| crystal | case | functional | remark | result |
|---|---|---|---|---|
| amorphous InGaZnO_x (In/Ga/Zn molar ratio 2/1/1) | O atom (of a hydroxyl; neighbours Ga at 1.87 Å (which has 4 O), Ga at 1.94 Å (6 O); H at 1.007 Å; 1.01 Å from the defect) at interstitial H (charge +1; as a hydroxyl; nearest metals Ga at 2.3 Å, In at 2.4 Å, Ga at 2.5 Å, Ga at 2.8 Å and In at 3.0 Å) | LAK on r²SCAN geometries | such values missed their lab check; a learned potential made the glass | quadrupole coupling C_Q of ¹⁷O 5.83 MHz; field-gradient asymmetry η 0.50 |
| Sn_2 cluster on the bare buckled-dimer Si(100) surface in its p(2×2) cell | energetically preferred flat adsorption geometry | r²SCAN+rVV10 | - | shortest Sn-Sn distance within the cluster 3.01 Å; shortest distance to a surface Si atom 2.66 Å; net Bader charge on the cluster 0.48 e; net Hirshfeld spin moment on the cluster 0.0 μB; adhesion energy against the free cluster frozen in this shape (positive if bound) 5.19 eV |
| AlN(0001) with 3/4 ML of F (1 ML = one per top-layer Al atom) | Cl atom (in AlCl2; bonded to Al) of reacted AlCl3 (split into AlCl2 (on Al and F) and Cl (on Al)), θ = 1.00 nm⁻² | PBEsol ΔSCF on r²SCAN+rVV10 geometries | not checked against measurements; the slab has an unscreened polarization field; other products may be lower | core-level Cl 2p3/2 binding-energy shift (relative to Cl bonded to Al in gaseous AlCl3) -0.81 eV |
| the gas-phase reaction AuMe3(py) → AuMe3 + pyridine | py: pyridine | a collision-limit estimate on ωB97M-V//PBE0-D3(BJ) | not checked against measurements | log10 of an upper bound on the high-pressure rate constant in s⁻¹ (200 °C) 5.7; log10 of an upper bound on the high-pressure rate constant in s⁻¹ (300 °C) 8.0; log10 of an upper bound on the high-pressure rate constant in s⁻¹ (400 °C) 9.7 |